Q: What does PET-MAD-S 1.6 (machine-learned potential) give for the strontium nickel selenide SrNiSe3 [P6_3mc]?
A: The lowest optical phonon frequency at Γ (imaginary shown as negative) is 31.29 cm⁻¹.

Task: estimate the HISS+SOC result for Pb4ZnS3Se2 [I4/mmm].
Answer: calculated minimum direct energy gap 1.265 eV

Task: estimate the rev-vdW-DF2 result for Pb3Mg2S5 [R3m].
Answer: formation energy -0.96 eV atom⁻¹

Task: estimate the LDA result for a nanosheet of CrTe2 (chromium ditelluride) (remark: without LO-TO splitting).
Answer: highest phonon wavenumber at q = 0 (without LO–TO splitting) 238 cm⁻¹

Q: What does MACE-MPA-0 (machine-learned potential) give for Co2Pd3Fe intermetallic [Pmm2]?
A: The Hill-averaged shear modulus G_H is 68.44 GPa, the polycrystalline Young's modulus (Hill) is 181.3 GPa, the Poisson's ratio ν_H in the Hill approximation is 0.325, the longitudinal wave speed c_L in a polycrystal is 5.136 km/s, the aggregate shear-wave velocity V_S is 2.616 km/s and the θ_D from the mean sound velocity is 365.3 K.

Task: estimate the r2SCAN+D3(BJ) result for the molybdenum tin selenide Mo2SnSe6 [Cm] (-1.6% biaxial strain in the (001) plane).
Answer: longest Mo–X distance (X = first-shell neighbor) 2.585 Å and out-of-plane strain ε_⊥ for the (001) orientation 0.865 %

Q: What does r²SCAN give for the indium hafnium carbide In2HfC [P6_3/mmc]?
A: The bulk modulus K is 103 GPa.

Task: estimate the PBEsol result for ZnHg4SeTe4 [R3m] (-1% uniaxial strain along [0001]).
Answer: V/N 32.0 Å³ per atom

Q: What does r²SCAN give for Mo2Nb2CN3 [P3m1] (at 3 GPa)?
A: The volume change is -0.901 %.

Task: estimate the PBEsol result for the lead germanide PbGe3 [P-4m2].
Answer: mean density of states in a window of roughly ±0.2 eV centred on E_F 0.119 states/eV per atom, Hill-averaged shear modulus G_H 28.44 GPa, polycrystalline Young's modulus (Hill) 72.19 GPa, single-crystal elastic constant C11 93.29 GPa, single-crystal elastic constant C12 24.67 GPa and single-crystal elastic constant C13 38.58 GPa

Q: What does r²SCAN give for Y2IrNi3 [R-3m]?
A: The formation energy is -0.54 eV atom⁻¹.

Task: estimate the r²SCAN result for KMgBiI6 [P312] (+1.5% biaxial strain in the (0001) plane, other dimensions held).
Answer: calculated band gap E_g 3.13 eV